Computed values

| crystal | system | method | dTS(Mo-H), breaking bond [angstrom] | modulus of the imaginary harmonic frequency of the transition structure on a rigid slab [cm⁻¹] | transition-state net Bader charge of the adsorbate [e] | ZPE correction to the forward barrier [eV] |
|---|---|---|---|---|---|---|
| reaction MoH2(EtCp)2* → MoH(EtCp)2* + H* on Mo(110) precovered with 9.1 O per nm² | slab cell with a surface area of 1.75 nm² | rev-vdW-DF2 | 2.22 | 461 | -1.17 | -0.04 |